Computed values

Cd5S2SeTe2 (Cm), Vac_{S}⁰ center (site 1 of 2), 30-atom cell, from the pure elements by GGA-PBEsol -> formation energy 2.73 eV
MoS2Se6W3 (Cm), Se_{S}⁰ center (site 2 of 2), 24-atom cell, from the pure elements by rev-vdW-DF2 -> formation energy 0.57 eV
AsIn3Sb2 (Cm), As_{Sb}⁰ center, under +2.25% of biaxial strain in the (001) plane, 30-atom cell, from the pure elements by GGA-PBE (remark: doubtful: it includes the strain energy of another functional's geometry) -> formation energy -0.30 eV
Mg2O3Zn (P2_1/m), Vac_{O}⁰ center (next to 4 Mg and 2 Zn), 24-atom cell, from the pure elements by GGA-PBEsol -> formation energy 5.56 eV
Ge5Si9 (P1), Vac_{Si}⁰ center (site 6 of 9), 28-atom cell, Ge-rich by MACE-MPA-0 (machine-learned potential) -> formation energy 2.17 eV
Mo2SBr2 (Cmcm), neutral O interstitial, 30-atom cell, from the pure elements by DFT-LDA (remark: doubtful: it includes the strain energy of another functional's geometry) -> formation energy -0.03 eV
MoSe3TaTe (P3m1), Te_{Se}⁰ center (site 3 of 3), 24-atom cell, from the pure elements by r2SCAN meta-GGA (remark: doubtful: it includes the strain energy of another functional's geometry) -> formation energy 0.59 eV
C3NZr4 (Pm-3m), N_{C}⁰ center, 32-atom cell, from the pure elements by PET-OMAD-S (machine-learned potential) -> formation energy -2.24 eV
AlAsBSb (R3m), B_{Al}⁰ center, 28-atom cell, from the pure elements by PET-OMat-S (machine-learned potential) -> formation energy 1.30 eV
Ga3Hf3Nb2 (P6_3/mcm), Vac_{Nb}⁰ center, 32-atom cell, from the pure elements by PET-OMat-S (machine-learned potential) -> formation energy 2.57 eV
Ge3Si3N8 (Imm2), neutral N vacancy (site 2 of 4), 28-atom cell, from the pure elements by GGA-PBE -> formation energy 3.94 eV
ordered Sn0.5Ge0.5O2 (Cmmm), Sn_{Ge}⁰ center, 24-atom cell, from the pure elements by MACE-MPA-0 (machine-learned potential) -> formation energy -0.08 eV
ordered GaTe0.5Se0.5 (P-3m1), Vac_{Te}⁰ center, 32-atom cell, from the pure elements by PBE+D3(BJ) (remark: doubtful) -> formation energy 2.24 eV
BiBr2F2Na (P4mm), Vac_{Na}⁰ center, under +2% of biaxial strain in the (001) plane, 24-atom cell, from the pure elements by PET-OMat-S (machine-learned potential) -> formation energy 3.95 eV
Al2AsGaSb2 (Cm), Ga_{As}⁰ center, 30-atom cell, from the pure elements by GGA-PBE (remark: doubtful: it includes the strain energy of another functional's geometry) -> formation energy 1.98 eV
WMo3Te8 (Imm2), neutral Mo vacancy (site 1 of 2), 24-atom cell, from the pure elements by optB88-vdW (remark: doubtful: it includes the strain energy of another functional's geometry) -> formation energy 2.75 eV